Computed values

MgO [Fm-3m], (110) surface, 7.5 Å film / MACE-MPA-0 (machine-learned potential) / surface energy σ 2.06 J/m² [measured: MgO (Fm-3m): mean surface energy = 1 J/m² (298 K, in vacuum)]
orthorhombic Nb2AsP [Imm2], (010) surface, 8.5 Å film / SevenNet-l3i5 (machine-learned potential) / surface energy σ 2.23 J/m²